First-principles data

## SiH₃Cl(ads) → SiH₃(ads) + Cl(ads) on acac-precovered (2.6 nm⁻²) Co/Si-terminated CoSi(100), 1.56 nm² cell, acac: acetylacetonate
harmonic transition-state theory on RPBE//rev-vdW-DF2 results
remark: the barrier may be too high, as the path starts above the reactants' lowest state
log10 of the reverse reaction rate per site in s⁻¹ at unit coverages and 300 °C: 5.5
log₁₀ of the reaction probability per gas-surface collision at 300 °C, without blocking by the layer: -15.9

## reaction Rh(MeCp)(chd)* + H* → Rh(chd)* + MeCpH* on Rh(211), MeCpH: 1-methylcyclopentadiene, chd: 1,3-cyclohexadiene
harmonic transition-state theory on rev-vdW-DF2 results
remark: this method missed its lab check on barriers; the saddle is only one stage's, and another may be higher; a lower path, on which other bonds change too, may exist; DFT didn't follow the whole path
log10 of the reverse reaction rate per site in s⁻¹ at unit coverages and 300 °C: -10.2

## H₂(ads) → 2 H(ads) on Mo(321) covered with 3.6 N(CH₃)₂ nm⁻², supercell area of 1.11 nm²
harmonic transition-state theory on rev-vdW-DF2 results
remark: this method missed its lab check on clean surfaces' barriers
log10 of the reverse reaction rate per site in s⁻¹ at unit coverages and 300 °C: 2.0
log₁₀ of the reaction probability per gas-surface collision at 300 °C, without blocking by the layer: 0.0

## dissociation of adsorbed Ni(PF₃) into adsorbed Ni and adsorbed PF₃ on the Al-terminated Ni₂Al₃(10-11) surface
harmonic transition-state theory on RPBE//rev-vdW-DF2 results
remark: an adsorbate has partly split; the barrier may be too low, as DFT didn't follow the whole path; an earlier saddle may be higher
log10 of the reverse reaction rate per site in s⁻¹ at unit coverages and 300 °C: 4.2

## surface reaction SiH₃CH₃_ad → SiH₂CH₃_ad + H_ad on Si-terminated WSi₂(112) (tetragonal phase) in the presence of 8.0 coadsorbed Cl per nm², supercell area of 1.24 nm²
harmonic transition-state theory on RPBE//rev-vdW-DF2 results
remark: the surface itself rearranges; the layer rearranges into a higher form than its reference, and a lower one may exist; the layer rearranges into a lower form than its reference; the layer has a lower arrangement that the search missed; counts from the reactant's rearranged layer; the top may be too high, as its layer is in a higher form than the reactant's; may include a further rebuilding of the surface
log10 of the reverse reaction rate per site in s⁻¹ at unit coverages and 300 °C: -1.5

## CHCHCHCHC* → CCHCHCHC* + H* on Al/Ru-terminated RuAl(110)
harmonic transition-state theory on optB88-vdW//rev-vdW-DF2 results
remark: the same calculation in rev-vdW-DF2 missed its lab check on barriers
log10 of the reverse reaction rate per site in s⁻¹ at unit coverages and 300 °C: 7.3

## reaction IrO(MeCp)* → Ir(MeCp)* + O* on Ir(100)
harmonic transition-state theory on rev-vdW-DF2 results
remark: this method missed its lab check on barriers
log10 of the reverse reaction rate per site in s⁻¹ at unit coverages and 300 °C: 3.5

## the reaction Al(acac)I2* → AlI2* + acac* on Al/Cu-terminated θ-CuAl2(101), acac: acetylacetonate
harmonic transition-state theory on RPBE//rev-vdW-DF2 results
remark: the path may rise further; a lower minimum than the products' lies just after the saddle; only an estimate, as no saddle converged
log10 of the reverse reaction rate per site in s⁻¹ at unit coverages and 300 °C: 6.6

## reaction HCOOH* → HCO* + OH* on Ru(10-15) precovered with 1.2 dmbd per nm², 1.69 nm² cell, dmbd: 2,3-dimethylbutadiene
harmonic transition-state theory on optB88-vdW//rev-vdW-DF2 results
remark: the same calculation in rev-vdW-DF2 missed its lab check on clean surfaces' barriers
log10 of the reverse reaction rate per site in s⁻¹ at unit coverages and 300 °C: 0.5

## CH₃CH₂OH* dissociation to CH₃CH₂O* + H* at the (111) surface of platinum
harmonic transition-state theory on RPBE//rev-vdW-DF2 results
log10 of the reverse reaction rate per site in s⁻¹ at unit coverages and 300 °C: 12.5
log10 of the reactive sticking coefficient at 300 °C: -11.7

## reaction Al(C2H5)(EtCp)* → Al(C2H5)* + (EtCp)* on Al-terminated NiAl(100)
harmonic transition-state theory on rev-vdW-DF2 results
remark: this method missed its lab check on barriers; no saddle, as the path falls straight to the products
log10 of the reverse reaction rate per site in s⁻¹ at unit coverages and 300 °C: 1.0